First-principles data

crystal; symmetry; theory; remark; heat of formation [eV atom⁻¹]; measured
Ti4Nb2CN; P-3m1, trigonal; PET-OMat-S (machine-learned potential); -; -0.67; -
ScAgGe; P-62m; PET-OMat-S (machine-learned potential); -; -0.57; -
SrPbSn2O6; Pmm2, orthorhombic; DFT (PBE); -; -1.76; -
Mg3S2Te; P3m1, trigonal; r2SCAN meta-GGA; doubtful: it includes the strain energy of another functional's geometry; -1.40; -
InSc3O6; Cm; DFT (PBEsol); -; -3.08; -
Ti3Co3GeSi2; P-62m; DFT (PBE); -; -0.70; -
CuRuMoNi; F-43m, cubic; DFT (PBEsol); -; 0.17; -
cubic BaTiO3; -; DFT (PBE); -; -3.09; BaTiO3 (P4mm): formation enthalpy -1659.8 kJ/mol (298 K)
IrCu5; R-3m, rhombohedral; MACE-MPA-0 (machine-learned potential); -; 0.38; -
NiMnSb; I-4m2, tetragonal; vdW-DF-cx; "not the ground state; doubtful: it includes the strain energy of another functional's geometry"; 0.03; -
LaAgSeTe; P21/c, monoclinic; DFT (PBE); -; -1.22; -
Mo3P; I-42m; DFT-LDA; doubtful: it includes the strain energy of another functional's geometry; -0.42; -
AgFeC2O6; R-3, rhombohedral; r2SCAN meta-GGA; "not the ground state; doubtful: it includes the strain energy of another functional's geometry"; -1.32; -
TiSiC2; P-6m2, hexagonal; DFT-LDA; -; 0.27; -
CuGa5Se8; P-42m, tetragonal; PET-OMat-S+D3(BJ) (machine-learned potential); -; -0.53; -
beta-Ge3N4; P63/m; DFT (PBE); -; 0.02; Ge3N4 (phase not stated): formation enthalpy -15.1 kcal/mol (298 K)
Cu6SeS5; P3m1, trigonal; DFT (PBE); doubtful: it includes the strain energy of another functional's geometry; -0.17; -
LiAu2N; P4/mmm, tetragonal; DFT-LDA; -; 0.16; -
NaScVO4; Pmc21; PBE+U; -; -2.93; -
CoFe; R-3m; DFT (PBEsol); -; 0.08; -
CdCo2SiO5; P4/nmm; PBE+U; -; -1.88; -
Fe2Co4GePb; P4/mmm, tetragonal; PET-OMat-S (machine-learned potential); -; 0.08; -
Li4AgI5; R-3m, rhombohedral; DFT (PBE); -; -1.09; -
Co3Ag; P-6m2, hexagonal; DFT (PBEsol); -; 0.26; -
In2Ga2Sb3As; Pmm2; DFT-LDA; -; -0.12; -
Au3Ag2In2Sn3; Pm, monoclinic; WC; doubtful: it includes the strain energy of another functional's geometry; -0.06; -
ZrCo6Ge3Si3; P-6m2, hexagonal; DFT-LDA; doubtful: it includes the strain energy of another functional's geometry; -0.54; -
Pt3Ag2Cu7; P-4m2; r2SCAN meta-GGA; doubtful: it includes the strain energy of another functional's geometry; -0.07; -
PdMnSb; I-4m2, tetragonal; LAK; not the ground state; -0.40; -
Li7Mn4IrO12; C2; rSCAN; doubtful: it includes the strain energy of another functional's geometry; -2.10; -
Li2Mg2CS; P4mm; DFT (PBEsol); -; -0.30; -
HgZn2In; F-43m, cubic; PET-OMat-S (machine-learned potential); -; 0.14; -